Formula  Symmetry  Case  Functional  Surface energy [J/m²]
Li2O  P42/mnm  (001) surface, 9.2 Å film  r2SCAN  1.29